First-principles data

- germanium-doped c-BN (F-43m) (Ge on 3.12% of N sites, 2.7×10²¹ Ge atoms per cm³), periodic array of neutral dopants, at the undoped r2SCAN lattice, site symmetry 3m, no spin-orbit coupling: LAK on r2SCAN geometries (remark: not checked against measurements; another form is close in energy, and other methods may prefer it) calculated centroid of the second-lowest minority-spin impurity band in the band gap, measured from the valence band maximum 3.24 eV, calculated energy of the bottom of the second-lowest minority-spin in-gap impurity band above the valence-band maximum 2.97 eV, calculated E_top − E_VBM of the second-lowest minority-spin impurity band in the gap 3.51 eV, occupancy of the second-lowest minority-spin band of impurity states in the forbidden gap 0.0 %, fraction on Ge of the second-lowest minority-spin impurity band in the band gap 35 %, contribution of the neighbors of Ge to the second-lowest minority-spin impurity band in the gap 30 %